Formula	Space group	System	Functional	Remark	Result
[Zr(C₂H₄NO₂)(OH)₂(H₂O)₃]+ in aqueous media	-	pentagonal bipyramidal, singlet, ligand bound by 1 amine N and 1 carboxyl O; ligand, in any protonation state: glycinate	B3LYP-D4/C-PCM with no outer waters	-	highest harmonic frequency 3851 1/cm
α-Al₂O₃(0001) bearing 15.3 bridging OH per nm² (hydroxylated)	-	reaction O-H* + Sn(OMe)4 → O-Sn(OMe)3* + MeOH (first ligand exchange), 1.37 nm² cell	HSE06-D3(BJ)//r²SCAN+rVV10	r2SCAN+rVV10 missed its lab check on barriers; the path ends above the lowest product, and the step's own rise may be far lower	overall barrier height including desorption, max(Ej − Ei) over all states i and later states j 0.68 eV
amorphous gallium zinc oxide with an atomic Ga:Zn ratio of 5:1	-	O atom (of a hydroxyl; neighbours Ga at 1.83 Å (which has 4 O), Ga at 1.92 Å (3 O); H at 1.054 Å; 1.05 Å from the defect) at interstitial H (charge -1; as a hydroxyl; nearest metals Ga at 2.3 Å, Ga at 2.4 Å, Ga at 2.6 Å, Ga at 2.7 Å and Zn at 3.1 Å)	r2SCAN meta-GGA	not checked against measurements; a learned potential made the glass; metals trap two of the electrons; without the cell's charged background, about 0.2 eV higher per unit of positive charge; with the core hole its sign may differ	initial-state O 1s core-level binding energy shift relative to the O average in the defect-free film 0.42 eV; ΔEB(O 1s, initial state) with respect to the same site in the defect-free cell 0.72 eV
amorphous gallium zinc oxide with an atomic Ga:Zn ratio of 2:1	-	Ga atom (bonded to 4 O at 1.84 to 1.86 Å) (the lower in coupling of 2 such), defect-free, quenched sample 3	LAK on r²SCAN geometries	such values missed their lab check; a learned potential made the glass	⁷¹Ga NMR quadrupolar coupling parameter C_Q 5.5 MHz
hydroxylated monoclinic HfO2(001), with 7.6 bridging OH per nm²	-	ordered monolayer of the aminosilane C16H37NSi (O-H* + R-SiMe2(NMe2) → O-SiMe2R* + HNMe2, R = dodecyl), 2.53 molecules per nm², 2 per cell	BEEF-vdW on rev-vdW-DF2 geometries	this kind of calculation missed its lab check; such changes were mostly too negative	WF shift vs. uncoated substrate (flat-band vacuum-level step) -0.30 eV
W	Pm-3n	He migration by the interstitial mechanism, at the highest saddle for diffusion in three dimensions, He next to 5 W	r2SCAN meta-GGA	-	nearest He–W separation 1.96 Å; shortest distance from He to any W site of the undistorted host lattice 1.79 Å; He jump distance 0.94 Å
TaAs	I4₁md, tetragonal	freestanding [100]-oriented nanowire, 1.24 nm in diameter,, 24 atoms per repeat, as Ta12As12, 300 K, current along the wire	RPBE on rescaled r²SCAN geometries	not checked against measurements; partly reconstructed from the ideal cut	ballistic conductance Gb with EF shifted by -0.1 eV 2.42 G₀; ballistic conductance Gb with EF shifted by +0.1 eV 2.95 G₀; ballistic conductance Gb with EF shifted by +0.2 eV 4.01 G₀
pristine Cu(111) after an uptake of 4.6 S atoms nm⁻²	-	recoil ejection of S from the surface, kick along the outward normal to the S atom, which has 3 S-Cu bonds to the surface and is outermost, 0.66 nm² cell at 0 K	r²SCAN molecular dynamics	this method missed its lab check on differences between elements' cohesive energies; may be off, as the trajectory didn't conserve energy well	recoil energy at the ejection threshold 4.81 eV; minimum recoil energy for ejection over the removal energy at frozen geometry 1.06
amorphous In-Ga-Zn oxide (In:Ga:Zn = 1:4:1)	-	O atom (bonded to 2 In and 1 Ga at 1.85 to 2.13 Å), defect-free, quenched sample 8	r²SCAN with semicore states	such values missed their lab check; a learned potential made the glass	¹⁷O quadrupole coupling C_Q (eQV_zz/h) 4.87 MHz
free-standing graphene sheet with one Br atom on it and a V6 pore (one missing hexagon) whose 6 edge atoms are replaced by N	-	-	transition-state theory on r²SCAN+rVV10	not checked against measurements; rough, by a factor of ten or more; no tunnelling	base-10 logarithm of the through-sheet barrier-crossing rate in s⁻¹ (from the landing position, 25 °C) 2.6; base-10 logarithm of the through-sheet barrier-crossing rate in s⁻¹ (from the landing position, 400 °C) 7.8
zinc blende SiGe	-	Pt_Si defect, an ordered alloy, charge +1, spin 1/2, about C3v symmetry, nucleus: Ge with 4 Si at 2.40 Å, 6.01 Å from the atom with the most spin, mean of 3 alike	HSE06 hybrid DFT	sensitive to the k-mesh	local spin population from Voronoi analysis 0.027 electrons; integrated s spin density inside the atomic PAW sphere 0.002 electrons; site-projected net spin of p character (PAW sphere) 0.016 electrons; d-orbital spin population in the atom's PAW sphere 0.001 electrons
SiCl₄ adsorbed on the mixed cobalt/silicon-terminated (100) face of CoSi already covered with 3.4 CH₂CHCH₂ species per square nanometer	-	1.17 nm² cell	rev-vdW-DF2	-	max. Cl-Si bond length (adsorbate) 2.04 Å
nitrogen on oxygen's site in a stack of monoclinic HfO₂(010) sandwiched between TiN(001) electrodes with 7.5 more oxygen atoms per nm²	-	4.5 Å from the electrode's outer plane at interface 1, in the monoclinic HfO2, at a site bonded to 3 Hf, 9.4×10¹³ per cm²	LAK	one site in one model; not checked against measurements	ΔEf at the gate-electrode Fermi level, N₂ and O₂ molecules as references 4.26 eV
HfZrO₄	Pc, monoclinic	(La_Zr–W_Hf) defect complex, polar orthorhombic phase, Hf and Zr in alternate (001) planes, charge 0, spin 1/2, about C1 symmetry, nucleus: Zr with 7 O at 2.03 to 2.26 Å, 3.46 Å from the atom with the most spin	r²SCAN on HSE06 geometries	hardly checked against measurements for such a metal; the isotropic part lacks core polarization; in a test radical the isotropic part was over 25% off the all-electron value	⁹¹Zr anisotropic hyperfine coupling constant b (A∥ = a + 2b) -0.59 MHz
loss of one H atom from adsorbed CH₃CHNCH₃ to the surface, forming CH₃CNCH₃* and H*, on Al-terminated NiAl(100)	-	-	optB88-vdW//rev-vdW-DF2	not checked against measurements	surface reaction energy ΔE, each adsorbate in its own cell -0.25 eV
BP (111) surface	F4̄3m, cubic	18.3 Å slab, cut between atomic planes 1.96 Å apart, with B outermost on one side and P on the other, reconstructed in a cell of 3.21 × 5.55 Å, on the side cut with P outermost, for the outermost P atom	r2SCAN meta-GGA	may depend on the slab's thickness	Bader effective charge Q -0.63 e; nearest P–B separation 1.923 Å